Computed values

the 2H polytype of WS2 (P63/mmc) with vanadium replacing 12.5% of the tungsten (2.3×10²¹ dopant atoms per cm³) (neutral dopants periodically arranged in the layered bulk, cell fixed to the undoped r2SCAN+rVV10 one, spin-orbit interaction omitted) was studied in r²SCAN on r²SCAN+rVV10 geometries (remark: the same calculation in HSE06 missed its lab check), where its optical effective mass (undoped host with as many holes in rigid bands) equals 0.852 m_e and its unscreened plasma energy (undoped host with as many holes in rigid bands) equals 1.93 eV. Si3Ge (P-4m2) with Ga on 3.12% of the Ge sites (3.8×10²⁰ cm⁻³) (ordered alloy, periodic array of neutral dopants, at the undoped r2SCAN lattice, no spin-orbit coupling) was studied in r2SCAN (remark: the same calculation in HSE06 missed its lab check), where its optical effective mass (undoped host with as many holes in rigid bands) equals 0.324 m_e and its unscreened plasma energy (undoped host with as many holes in rigid bands) equals 1.27 eV. Si3Ge (space group P-4m2) with 4.17% of the Si atoms replaced by Te (1.5×10²¹ cm⁻³) (ordered alloy, periodic array of neutral dopants, site beside 2 Si and 2 Ge, at the undoped r2SCAN lattice, site symmetry mm2, no spin-orbit coupling) was studied in LAK on r²SCAN geometries (remark: the same calculation in HSE06 missed its lab check; another form is close in energy, and other methods may prefer it), where its optical effective mass (undoped host with as many electrons in rigid bands) equals 0.470 m_e and its unscreened plasma energy (undoped host with as many electrons in rigid bands) equals 2.97 eV. Within HSE06 on r²SCAN geometries, 3C-SiC (F-43m) at a substitutional As doping level of 7.6×10²⁰/cm³ (1.56% of Si sites) (periodic dopants in the neutral charge state, lattice vectors of the r2SCAN-relaxed undoped host, spin-orbit effects omitted) (remark: this method missed its lab check) is found to have an optical effective mass (undoped host with as many electrons in rigid bands) of 0.335 m_e and a unscreened plasma energy (undoped host with as many electrons in rigid bands) of 1.76 eV.